First-principles data

2-atom Pt nucleus on a Mo(110) substrate, energetically best mounded or standing shape by r²SCAN+rVV10 -> smallest Pt-Pt separation within the cluster 2.33 Å, nearest-neighbour distance to surface Mo 2.49 Å, Q_Bader of the cluster -1.04 e, ms of the cluster (Hirshfeld, net) 0.0 Bohr magnetons, adhesion energy relative to the free cluster frozen in its supported geometry (positive = bound) 5.93 eV
3-atom Pt nucleus on a Ta(110) substrate, lowest in energy among the flat-lying isomers by r²SCAN+rVV10 -> smallest Pt-Pt separation within the cluster 2.86 Å, nearest-neighbour distance to surface Ta 2.53 Å, Q_Bader of the cluster -2.85 e, ms of the cluster (Hirshfeld, net) 0.0 Bohr magnetons, adhesion energy relative to the free cluster frozen in its supported geometry (positive = bound) 18.41 eV
cluster of 3 Pt atoms on TiN(111) where the next N layer is replaced in full by NH, energetically best mounded or standing shape by r²SCAN+rVV10 (remark: an idealized termination) -> smallest Pt-Pt separation within the cluster 2.43 Å, nearest-neighbour distance to surface N 2.12 Å, Q_Bader of the cluster -0.23 e, ms of the cluster (Hirshfeld, net) 0.0 Bohr magnetons, adhesion energy relative to the free cluster frozen in its supported geometry (positive = bound) 3.01 eV
a 4-atom Pt cluster on graphene, lowest flat-lying form by r²SCAN+rVV10 (remark: the flat form may be barely stable, or a saddle) -> smallest Pt-Pt separation within the cluster 2.54 Å, nearest-neighbour distance to surface C 2.19 Å, Q_Bader of the cluster 0.22 e, ms of the cluster (Hirshfeld, net) 2.0 Bohr magnetons, adhesion energy relative to the free cluster frozen in its supported geometry (positive = bound) 0.89 eV
a 2-atom Pt cluster on bare Ge(100), with buckled dimers (p(2×2)), lowest form found, including any reaction with the surface by r²SCAN+rVV10 (remark: may include a change of the surface itself; it reacts with the surface, and a lower structure may well be missing) -> smallest Pt-Pt separation within the cluster 2.73 Å, nearest-neighbour distance to surface Ge 2.39 Å, Q_Bader of the cluster -1.31 e, ms of the cluster (Hirshfeld, net) 0.0 Bohr magnetons, adhesion energy relative to the free cluster frozen in its supported geometry (positive = bound) 9.10 eV
supported Pt_2 cluster on Ru(0001) with a quarter-monolayer (2×2) adlayer of hcp-site O, lowest in energy among the flat-lying isomers by r²SCAN+rVV10 (remark: the slab's magnetism may be an artefact) -> smallest Pt-Pt separation within the cluster 2.61 Å, nearest-neighbour distance to surface Ru 2.56 Å, Q_Bader of the cluster -0.43 e, ms of the cluster (Hirshfeld, net) 0.0 Bohr magnetons, adhesion energy relative to the free cluster frozen in its supported geometry (positive = bound) 7.06 eV
6-atom Pt nucleus on a Cu(100) substrate, energetically best mounded or standing shape by r²SCAN+rVV10 -> smallest Pt-Pt separation within the cluster 2.54 Å, nearest-neighbour distance to surface Cu 2.45 Å, Q_Bader of the cluster -1.84 e, ms of the cluster (Hirshfeld, net) 0.0 Bohr magnetons, adhesion energy relative to the free cluster frozen in its supported geometry (positive = bound) 16.98 eV
Pt_4 on clean monoclinic HfO2(-111), lowest in energy among the flat-lying isomers by r²SCAN+rVV10 -> smallest Pt-Pt separation within the cluster 2.43 Å, nearest-neighbour distance to surface O 1.98 Å, Q_Bader of the cluster -0.23 e, ms of the cluster (Hirshfeld, net) 1.8 Bohr magnetons, adhesion energy relative to the free cluster frozen in its supported geometry (positive = bound) 6.49 eV